Computed values

CO2 on the Si-terminated (10-12) surface of NbSi2
functional: rev-vdW-DF2
remark: this method missed its lab check; the surface itself rearranges; some starts fell apart, so it may be short-lived
adsorption energy E_ads (negative = bound): -0.56 eV
formation energy w.r.t. H2O(g) + CH4(g) + H2(g): 1.42 eV

SiO2 on strained Si0.75Ge0.25(001) lattice-matched in plane to Si, O atom (bonded to 2 Si at 1.62 Å with an angle of 148°; 2.4 Å from the defect's centre; 5.5 Å into the amorphous SiO2 from the interface) at an O vacancy (charge 0; 4.5 Å into the amorphous SiO2 from the interface) in a stack
functional: PBEsol ΔSCF on HSE06 geometries
remark: atoms' shifts narrowly missed their lab check; one small model of the interface; the alloy is an ordered stand-in
ΔEB(O 1s) referenced to the average line position inside the a-SiO2 layer without the defect: -0.20 eV
O 1s initial-state shift with respect to the average binding energy in the interior of the amorphous SiO2 without the defect: -0.01 eV
core-hole relaxation contribution to the O 1s chemical shift vs. the defect-free a-SiO2 interior average: -0.19 eV

clean (110) facet of Mo, Mo(C6H6)2 adsorbed on a full inhibitor layer of acetylacetone (enol) (bound by Hacac → C5H7O2* + ½ H2; 3.3 per nm²), surface cell area 1.54 nm²
functional: r2SCAN+rVV10
minimum molecule–inhibitor H–H distance: 2.11 Å
vertical position of the precursor's Mo atom relative to the topmost non-hydrogen atom of the unperturbed layer, positive above: 3.5 Å
net Bader charge of the adsorbed molecule: 0.06 e

free pair of neutral chlorine and cadmium atoms, cadmium projectile, chlorine target at rest, energies in the laboratory system, classical scattering by the repulsive branch of the lowest state identified
functional: scalar-relativistic r2SCAN
remark: not checked against measurements
cross-section for nuclear stopping at an energy of 417 eV: 611 eV Å²
cross-section for nuclear stopping at an energy of 1251 eV: 1110 eV Å²
cross-section for nuclear stopping at an energy of 4171 eV: 1990 eV Å²

a single Cu adatom on Cu(111) with Ni in a quarter of its top layer
functional: transition-state theory on RPBE with r2SCAN+rVV10's prefactor
remark: not checked against measurements; the added element's arrangement is assumed
single-path hopping rate in the most favorable direction at 25 °C: 1.6e+09 s⁻¹
single-path hopping rate in the most favorable direction at 100 °C: 6.7e+09 s⁻¹
single-path hopping rate in the most favorable direction at 250 °C: 3.4e+10 s⁻¹
single-path hopping rate in the most favorable direction at 400 °C: 8.4e+10 s⁻¹

solid-state BiCl3, molecular crystal, space group Pnma
functional: rev-vdW-DF2
remark: the crystal's bond lengths may be wrong, to judge by measurements
average Bi–Cl bond length: 2.616 Å
intermolecular d_min(Cl···Cl): 3.39 Å
shortest intermolecular Bi···Cl distance: 3.01 Å

elementary step cyclo[C(CH(CH3)2)CHCHC(CH2)CHCH]* + O* -> cyclo[C(C(CH3)2)CHCHC(CH2)CHCH]* + OH* on the Ru(0001) surface
functional: optB88-vdW//rev-vdW-DF2
remark: the same calculation in rev-vdW-DF2 missed its lab check
reaction barrier referenced to the separately adsorbed reactants: 1.66 eV

amorphous indium gallium zinc oxide with an atomic ratio of In:Ga:Zn = 5:1:3, O atom (bonded to 3 In and 1 Zn; to 2 In and 1 Zn without the defect; 3.32 Å from the defect) at an O vacancy (charge 0; the missing O was bonded to 4 In; nearest metals In at 1.7 Å, In at 1.9 Å, In at 2.1 Å, In at 2.6 Å and Zn at 3.2 Å)
functional: LAK on r2SCAN geometries
remark: such values missed their lab check; a learned potential made the glass; it may ionize in a larger cell
C_Q(¹⁷O): -2.52 MHz

wurtzite-structure GaN alloyed with Sc at 33.3% cation-site occupancy, Sc atoms filling entire columns along c, Ga32Sc16N48 cell relaxed to zero stress, spatially uniform P reversal passing through the layered hexagonal configuration
functional: HSE06 on r2SCAN+rVV10 geometries
theoretical energy gap (at the transition state): 2.66 eV

hydrogen-passivated silicon (110) surface outside the reaction site, reaction GeCl2(g) → GeCl2* (addition to dangling bonds; the Ge atom bridges the two sites) at two bonded surface atoms (bare Si and bare Si), 1.25 nm² supercell
functional: rev-vdW-DF2//r2SCAN+rVV10
remark: not checked against measurements
reaction energy relative to the separated reactants: -1.13 eV

NiAl3 (Pnma), v_Al center
functional: r2SCAN + transition-state theory with r2SCAN vibrations
remark: this method missed its lab check on diffusion in compounds
log10 of the defect diffusion coefficient along the b axis in cm²/s at 300 °C: -7.2

elementary step hfac* + HCOOH* → H(hfac)* + HCOO* over Rh(111), Hhfac: hexafluoroacetylacetone (enol), hfac: hexafluoroacetylacetonate
functional: rev-vdW-DF2
remark: not checked against measurements
reaction energy E_rxn, non-interacting separate adsorbates: -0.55 eV

beta-Si3N4, Ti_i center, charge 0, spin 1, about Ci symmetry, nucleus: Si with 4 N at 1.73 to 1.74 Å, 3.47 Å from the atom with the most spin, mean of 2 alike, the lower in isotropic coupling's size of 2 such
functional: DFT-HSE06
remark: this charge is never the stable one
∫(ρ↑ − ρ↓) dV over the atom's Voronoi cell: 0.001 electrons
spin-up minus spin-down p occupation in the atom's PAW sphere: -0.001 electrons

Pt2Al3(0001)-Al (P-3m1), flat clean surface, terminated with the top layer 0.97 Å above the next ((Pt)) layer, (1×1) surface cell
functional: LAK + Boltzmann transport
remark: the same calculation in r2SCAN missed its lab check on pure metals
diffuse scattering fraction 1 - p (0 for specular scattering): 0.084
(ρ_film − ρ0)·t/2 for a thick film with two identical surfaces: 1.74 μΩ cm nm
surface diffuseness 1 − p of the unrelaxed structure (0 = fully specular): 0.079
surface-scattering contribution to the resistivity–thickness product per surface, thick-film limit, for fully diffuse scattering (p = 0): 20.66 μΩ cm nm

α-cristobalite SiO2(101) with 4.9 single silanols per nm², O atom (in C8H19N2OW; bonded to H and W; accepting an H bond from O, donating an H bond to O) of the adsorbed product of the step O-W(NtBu)2(NMe2)* + H2O → O-W(NtBu)2(OH)* + HNMe2 (earlier: W(NtBu)2(NMe2)2 binds at O-H and loses NMe2 as HNMe2), coverage 0.61 per nm²
functional: PBEsol ΔSCF on r2SCAN+rVV10 geometries
remark: not checked against measurements; the product may have lower forms
oxygen 1s core-electron binding energy shift (ΔCEBE) from O bonded to 2 H in gaseous H2O: -2.29 eV

BuPO3H2 adsorbed on bare RuO2(110), coverage 0.85 × 10¹⁴ cm⁻², molecular state
functional: r2SCAN+rVV10
remark: the slab's magnetism is unchecked; the slab's magnetism is probably much exaggerated; at best metastable, as a reacted form is lower in r2SCAN+rVV10
shortest bond length between an O atom of the adsorbate and an Ru atom of the surface: 2.06 Å
d_min(H···O) of O-H···O hydrogen bonds, adsorbate H to acceptor: 1.41 Å
largest change in O-H bond length on adsorption: 0.098 Å
largest change in P-O bond length on adsorption: -0.058 Å
largest change in C-H bond length on adsorption: 0.020 Å

clean (110) facet of W, reaction HfCp2Cl2 → Hf(C5H5)2Cl* + Cl* (HfCp2Cl2 = dichlorobis(cyclopentadienyl)hafnium) at a full inhibitor layer of aniline (bound by aniline → C6H6N* + ½ H2; 2.0 per nm²), less one molecule per cell,, surface cell area 1.48 nm²
functional: optB88-vdW//r2SCAN+rVV10
remark: not checked against measurements
saddle-point energy relative to the isolated reactants: -1.09 eV
activation energy Ea referenced to the adsorbed state: 0.32 eV
ΔE_rxn (separated reactants → adsorbed products): -1.58 eV

amorphous HfO2 with 6.7 OH per 100 Å² of surface, reaction [CH3O3S]* + Hf(NMe2)4 → NMe2* + [CH3O3S]Hf(NMe2)3* (Hf(NMe2)4 = tetrakis(dimethylamido)hafnium) at a full inhibitor layer of methanesulfonic acid (bound by MeSO3H + OH* → CH3SO3* + H2O; 4.2 per nm²), less one molecule per cell,, surface cell area 1.19 nm²
functional: rev-vdW-DF2//r2SCAN+rVV10
remark: not checked against measurements; from a constrained structure, not a true saddle; one patch of a glass that a learned potential made; the reference layer relaxed to a lower form
saddle-point energy relative to the isolated reactants: 0.07 eV
activation energy Ea referenced to the adsorbed state: 0.81 eV

RuTiSi (Ima2), after r2SCAN structural relaxation, unit cell with c < a < b
functional: DFT-r2SCAN
areal ballistic conductance for transport normal to the (111) plane: 0.236 ×10¹⁵ S/m²

amorphous In-Ga-O with In:Ga = 1:5, O atom (bonded to 3 Ga; 1.99 Å from the defect) at interstitial H (charge +1; as a hydroxyl; nearest metals Ga at 2.4 Å, Ga at 2.6 Å, In at 2.7 Å, Ga at 2.9 Å and Ga at 3.6 Å)
functional: HSE06 on r2SCAN geometries
remark: such values missed their lab check; a learned potential made the glass
C_Q(¹⁷O): -3.57 MHz

gas-phase ion-pair formation e⁻ + AlMe2(NMe3) → AlMe2⁻ + NMe3⁺ + e⁻
functional: B2GP-PLYP-D3(BJ)//ωB97X-D3(BJ)
remark: not checked against measurements
thermodynamic threshold (T = 0 K): 7.91 eV

near-interfacial V_O in an amorphous SiO2/InGaZnO4 bilayer, both layers amorphous, distance to interface 2 = 4.3 Å, in a-InGaZnO4, Zn coordination number 4
functional: DFT-HSE06
remark: one site in one model; a metastable level; the glass itself may hold the carrier; includes a wider rearrangement of the stack; this method missed its lab check
(+1/0) charge transition level above the a-InGaZnO4 VBM: 2.41 eV
thermodynamic transition level (+1/0), energy below the conduction band minimum of amorphous InGaZnO4: 0.21 eV
(+1/0) charge transition level above the a-SiO2 VBM: 3.58 eV
thermodynamic transition level (+1/0), energy below the conduction band minimum of amorphous SiO2: 3.89 eV

single PtS2 sheet placed on a single polar sheet of CuInP2S6, √3×√3 on 1×1 cells, rotated by 30°, the polar layer strained to fit, as the polar layer's dipole switches from away from PtS2 to toward it
functional: rev-vdW-DF2 with spin-orbit coupling
remark: not checked against measurements
shift in CB offset, PtS2 edge minus polar-layer edge: -0.899 eV
change in the site-averaged electrostatic potential difference (PtS2 minus polar layer): 0.721 V

non-crystalline InGaZnO4, O atom (bonded to 1 In and 2 Ga; to 2 In and 2 Ga without the defect; 2.00 Å from the defect) at an O vacancy holding one H (charge +1; as H on metal; the missing O was bonded to 1 In, 1 Ga and 1 Zn; nearest metals In at 1.9 Å, Ga at 2.3 Å, Zn at 2.4 Å, In at 2.8 Å and In at 3.4 Å)
functional: LAK on r2SCAN geometries
remark: such values missed their lab check; a learned potential made the glass
C_Q(¹⁷O): 4.71 MHz